r²SCAN+rVV10//rev-vdW-DF2 run on the sublimation 1/2 Al2(NHtBu)2(NMe2)4(s) → AlC8H22N3(g), molecular crystal, space group P21/c, 2 formula units per primitive cell (remark: the same calculation in rev-vdW-DF2 missed its lab check on differences between like compounds) finished: sublimation enthalpy ΔH_sub at 298 K = 195.7 kJ mol⁻¹
r²SCAN-D4//rev-vdW-DF2 run on solid Nd(C12H22NO2)3 (C12H22NO2 has SMILES CCC(C=C([O-])C(C)(C)C)=NCCOC), molecular crystal, space group P1̄, Z = 2 in the primitive cell (remark: the same calculation in rev-vdW-DF2 missed its lab check on differences between like compounds) finished: sublimation enthalpy ΔH_sub at 298 K = 159.3 kJ mol⁻¹
rev-vdW-DF2 run on solid Pt(C8H5F3NO)2 (C8H5F3NO has SMILES [O-]C(=Cc1ccccn1)C(F)(F)F), molecular crystal, space group P-1, 2 formula units per primitive cell (remark: this method missed its lab check on differences between like compounds; this functional's sublimation energies depend on the pseudopotentials) finished: sublimation enthalpy ΔH_sub at 298 K = 141.8 kJ mol⁻¹
r²SCAN+rVV10//rev-vdW-DF2 run on solid C9H27B3N6 (SMILES CN(C)B1N(C)B(N(C)C)N(C)B(N(C)C)N1C), molecular crystal, space group P-1, 2 formula units per primitive cell (remark: the same calculation in rev-vdW-DF2 missed its lab check on differences between like compounds) finished: sublimation enthalpy ΔH_sub at 298 K = 120.2 kJ mol⁻¹
PBE0-D4//rev-vdW-DF2 run on solid C15H30N3S6Sb (SMILES CCN(CC)C(=S)[S][Sb]([S]C(=S)N(CC)CC)[S]C(=S)N(CC)CC), molecular crystal, space group P21/c, 4 formula units per primitive cell, an ordered model of a disordered crystal (remark: the same calculation in rev-vdW-DF2 missed its lab check on differences between like compounds) finished: sublimation enthalpy ΔH_sub at 298 K = 178.0 kJ mol⁻¹
rev-vdW-DF2 run on sublimation 1/2 Mg2(thd)2(dmamp)2(s) → MgC17H33NO3(g), molecular crystal in the P1̄ structure, primitive cell of 1 formula unit (remark: this method missed its lab check on differences between like compounds; this functional's sublimation energies depend on the pseudopotentials) finished: sublimation enthalpy ΔH_sub at 298 K = 202.0 kJ mol⁻¹
r²SCAN-D4//rev-vdW-DF2 run on solid-phase Ti(C₁₂H₂₃P)₂Cl₄ (with C₁₂H₂₃P given by the SMILES C₁CCC(PC₂CCCCC₂)CC₁), molecular crystal, space group P21/c, Z = 2 in the primitive cell (remark: the same calculation in rev-vdW-DF2 missed its lab check on differences between like compounds) finished: sublimation enthalpy ΔH_sub at 298 K = 176.1 kJ mol⁻¹